DFT-PBEsol run on MgZr6Al (Amm2, orthorhombic) finished: E_form = -0.16 eV per atom
PET-MAD-S 1.6 (machine-learned potential) run on Mg2ZnSe2Te (Cmc21, orthorhombic) finished: E_form = -1.14 eV per atom
DFT-r2SCAN run on Zr5Ta (P-62m) finished: E_form = 0.10 eV per atom
vdW-DF-cx run on Mg2LuWO6 (R3, rhombohedral) finished: E_form = -2.91 eV per atom
DFT-PBEsol run on TiZrSnS6 (R3, rhombohedral) (remark: doubtful: it includes the strain energy of another functional's geometry) finished: E_form = -1.06 eV per atom
DFT-PBEsol run on RuMo2SiN2 (P4mm) finished: E_form = -0.34 eV per atom
MS-B86bl run on TiNb2Ge2 (P4/mbm, tetragonal) (remark: doubtful: it includes the strain energy of another functional's geometry) finished: E_form = -0.63 eV per atom
DFT-PBEsol run on MgCs2SiTeSe3 (Cm, monoclinic) finished: E_form = -0.93 eV per atom
DFT-PBEsol run on Sr2AgMg (P21/m, monoclinic) finished: E_form = -0.14 eV per atom
rSCAN run on Ta5AlC2 (P-6m2, hexagonal) (remark: doubtful: it includes the strain energy of another functional's geometry) finished: E_form = -0.53 eV per atom
mBEEF run on AgCu5Sn2 (Pmm2, orthorhombic) (remark: doubtful: it includes the strain energy of another functional's geometry) finished: E_form = -0.01 eV per atom
r2SCAN+D3(BJ) run on HfWS4 (C2/m) finished: E_form = -1.19 eV per atom
DFT-HSE06 run on HgZnSSe (Cm) finished: E_form = -0.55 eV per atom
DFT-PBEsol run on CsKSe (P4/nmm, tetragonal) finished: E_form = -1.09 eV per atom
DFT-PBEsol run on LuInSn2 (P4/nmm, tetragonal) finished: E_form = -0.40 eV per atom
r2SCAN+D3(BJ)-ATM run on C10H6S2 (P-1, triclinic) finished: E_form = -0.01 eV per atom
DFT-HSE06 run on PbZnOTe (P63mc) (remark: doubtful: it includes the strain energy of another functional's geometry) finished: E_form = -0.80 eV per atom
DFT-r2SCAN run on NiPt5Cu4 (P4/mmm) finished: E_form = -0.15 eV per atom
PET-OMat-S (machine-learned potential) run on KNaMnH6 (P42/mmc, tetragonal) finished: E_form = -0.08 eV per atom
rev-vdW-DF2 run on Bi4SeSTe4 (C2/m, monoclinic), C2/m order with 67% unlike pairs finished: E_form = -0.27 eV per atom
rSCAN run on Y2CoCu (P4/mmm, tetragonal) (remark: not the ground state; doubtful: it includes the strain energy of another functional's geometry) finished: E_form = -0.20 eV per atom
DFT-r2SCAN run on BeZn6S7 (R3m, rhombohedral) finished: E_form = -0.99 eV per atom
DFT-PBEsol run on VRhCoPt (Pmmm, orthorhombic) finished: E_form = -0.38 eV per atom
DFT-HSE06 run on Pb4H8N2S2 (C2/c) (remark: doubtful: it includes the strain energy of another functional's geometry) finished: E_form = 0.12 eV per atom